First-principles data

We ran r2SCAN+rVV10 on thiophene adsorbed on bare TiN(100) (molecularly adsorbed at 0.86 per nm²) and found that its shortest bond from adsorbate C to surface Ti is 2.27 Å, its shortest bond from adsorbate S to surface Ti is 2.57 Å, its largest adsorption-induced change in S-C bond length is 0.139 Å, its maximum adsorption-induced C–C bond length change is 0.107 Å and its largest adsorption-induced change in C-H bond length is 0.016 Å.